DFT results

transition-state theory on rev-vdW-DF2//r2SCAN+rVV10 (no better than guessing on published processes) predicts that the initial uptake of (ethylcyclopentadienyl)(pyrrolyl)ruthenium with no inhibitor on pristine Cu(111) against a methylated amorphous SiO2 model of SiOCH bearing 2.8 Si-CH3 and 1.4 OH groups per nm² (precursor pressure of 10 Pa) (remark: this method missed its lab check on sticking probabilities; first steps on ideal surfaces, not a film's selectivity; one patch of a glass that a learned potential made; the limits are for a further step that takes 1 s or no time; the slab may have a lower form; this approach missed its lab check on selectivity; uptake on Cu(111) may be too high) has a lower bound on log10 of the ratio of uptake rates, Cu(111) to SiOCH, at 150 °C of 3.6, a lower bound on log10 of the ratio of uptake rates, Cu(111) to SiOCH, at 250 °C of 2.2, a lower bound on log10 of the ratio of uptake rates, Cu(111) to SiOCH, at 350 °C of 1.4, an orders of magnitude by which uptake on Cu(111) is faster than on SiOCH at 150 °C, upper limit of 12.8, an orders of magnitude by which uptake on Cu(111) is faster than on SiOCH at 250 °C, upper limit of 4.7 and an orders of magnitude by which uptake on Cu(111) is faster than on SiOCH at 350 °C, upper limit of 3.4.